First-principles data

Crystal, System, Theory, Remark, "Vibrational frequency ν_min of He (lowest of 3 modes, fixed host) [cm⁻¹]", Second-highest of the three vibrational frequencies of He in the frozen host [cm⁻¹], Highest of the three normal-mode frequencies of helium in a rigid host [cm⁻¹]
single He atom inserted into amorphous Ti₄₂Si₈N₅₀, "in one cell, at the most stable site, with nearby atoms Ti 2.34, N 2.48, N 2.56, N 2.57, Ti 2.57, N 2.69 Å away", r²SCAN, a learned potential made the glass, 262, 348, 370